LAK + Boltzmann transport with a constant relaxation time predicts that SrCu (P63/mmc, no. 194) (r2SCAN structure) (remark: the same calculation in r2SCAN missed its lab check on Hall coefficients for a constant mean free path; without dispersion, so weakly bound layers or chains may lie too far apart) has an ordinary R_H (B ∥ a, B → 0, 295 K) of -3.57 ×10⁻¹⁰ m³/C, a low-field ordinary R_H (295 K, H ∥ c) of 3.57 ×10⁻¹⁰ m³/C and an ordinary R_H at 295 K (low-field limit, directional average, negative if electron-like) of -1.19 ×10⁻¹⁰ m³/C. LAK + Boltzmann transport with a constant relaxation time predicts that NbO (niobium(II) oxide) (Pm-3m, no. 221) (r2SCAN structure) (remark: the same calculation in r2SCAN missed its lab check on Hall coefficients for a constant mean free path; the mean Hall coefficient's sign depends on the scattering that is assumed) has an ordinary Hall coefficient for ω_cτ ≪ 1 at 295 K (R_H < 0 for electrons) of 0.296 ×10⁻¹⁰ m³/C. HSE06 + Boltzmann transport with a constant relaxation time gives LaPd2Si2 (I4/mmm, no. 139) (r2SCAN structure) (remark: the same calculation in r2SCAN missed its lab check on Hall coefficients for a constant mean free path) an ordinary R_H (B ∥ a, B → 0, 295 K) of 1.32 ×10⁻¹⁰ m³/C, a low-field ordinary R_H (295 K, H ∥ c) of -1.88 ×10⁻¹⁰ m³/C and an ordinary R_H at 295 K (low-field limit, directional average, negative if electron-like) of 0.253 ×10⁻¹⁰ m³/C. LAK + Boltzmann transport with a constant mean free path gives Ba2MgIr4Ge4 (Cmcm, no. 63) (r2SCAN structure, axes b < a < c) (remark: the same calculation in r2SCAN missed its lab check; a component's sign depends on the scattering that is assumed; so anisotropic that a polycrystal's value can lie far from the mean) an ordinary R_H (B ∥ a, B → 0, 295 K) of 7.08 ×10⁻¹⁰ m³/C, an ordinary R_H at 295 K (H ∥ b, low-field limit, negative if electron-like) of 7.92 ×10⁻¹⁰ m³/C, a low-field ordinary R_H (295 K, H ∥ c) of 9.94 ×10⁻¹⁰ m³/C and an ordinary R_H at 295 K (low-field limit, directional average, negative if electron-like) of 8.31 ×10⁻¹⁰ m³/C. LAK + Boltzmann transport with a constant relaxation time predicts that In (indium metal) (I4/mmm, no. 139) (r2SCAN structure) (remark: the same calculation in r2SCAN missed its lab check on Hall coefficients for a constant mean free path; the mean Hall coefficient's sign depends on the scattering that is assumed) has an ordinary R_H (B ∥ a, B → 0, 295 K) of -0.405 ×10⁻¹⁰ m³/C, a low-field ordinary R_H (295 K, H ∥ c) of 0.304 ×10⁻¹⁰ m³/C and an ordinary R_H at 295 K (low-field limit, directional average, negative if electron-like) of -0.169 ×10⁻¹⁰ m³/C. HSE06 + Boltzmann transport with a constant relaxation time gives Heusler LuNi2Sn (Fm-3m, no. 225) (r2SCAN structure) (remark: the same calculation in r2SCAN missed its lab check on Hall coefficients for a constant mean free path) an ordinary Hall coefficient for ω_cτ ≪ 1 at 295 K (R_H < 0 for electrons) of 3.83 ×10⁻¹⁰ m³/C. PBEsol + Boltzmann transport with a constant relaxation time predicts that Sc3TlB (Pm-3m, no. 221) (r2SCAN structure) (remark: the same calculation in r2SCAN missed its lab check on Hall coefficients for a constant mean free path) has an ordinary Hall coefficient for ω_cτ ≪ 1 at 295 K (R_H < 0 for electrons) of 8.54 ×10⁻¹⁰ m³/C. r²SCAN + spin-orbit coupling + Boltzmann transport with a constant mean free path predicts that LuMo6S8 (R-3, no. 148) (r2SCAN structure) (remark: the same calculation in r2SCAN missed its lab check; so anisotropic that a polycrystal's value can lie far from the mean) has an ordinary R_H (B ∥ a, B → 0, 295 K) of 12.0 ×10⁻¹⁰ m³/C, a low-field ordinary R_H (295 K, H ∥ c) of 24.2 ×10⁻¹⁰ m³/C and an ordinary R_H at 295 K (low-field limit, directional average, negative if electron-like) of 16.1 ×10⁻¹⁰ m³/C.